Within r2SCAN, the (10-13) surface of Zr5CN4 [P63/mmc] is found to have a surface energy σ of 2.26 J m⁻². ErNiZr(112) surface [Pnma] (non-spin-polarized) was studied in r²SCAN+rVV10, where its surface energy σ equals 1.77 J m⁻². GeScTi(001) surface [P4/nmm] was studied in PBEsol, where its surface energy σ equals 1.03 J m⁻². Within r²SCAN+rVV10, C2O7S(10-1) surface [P2_1] is found to have a surface energy σ of 0.12 J m⁻². Within r²SCAN+rVV10, the (0001) surface of pure-silica chabazite (SiO2) (alternative termination) (remark: may be polar) is found to have a surface energy σ of 1.96 J m⁻². Experimentally, SiO2 (amorphous) has a mean surface energy of 0.259 J/m² (296 K, heat of solution). Hf3Si3V2(0001) surface [P6_3/mcm] was studied in r2SCAN, where its surface energy σ equals 2.25 J m⁻². Te4Tl4Zr(10-10) surface [R-3] was studied in r²SCAN+rVV10, where its surface energy σ equals 0.25 J m⁻². Within r2SCAN, Ir3Mg2Si(0001) surface [P6_3/mmc] is found to have a surface energy σ of 1.78 J m⁻². Within r2SCAN, the (131) surface of W3NiB3 [Cmcm] (no spin) is found to have a surface energy σ of 3.28 J m⁻². The (12-30) surface of W(N3)6 (tungsten hexaazide) [P-3] was studied in r²SCAN+rVV10 (remark: perhaps lowered by a distortion), where its surface energy σ equals 0.12 J m⁻². As2Mg4O(011) surface [Pnma] was studied in r²SCAN+rVV10, where its surface energy σ equals 0.90 J m⁻². BeBi18CIn4Zr30(10-10) surface [P-31m] was studied in r2SCAN, where its surface energy σ equals 0.97 J m⁻².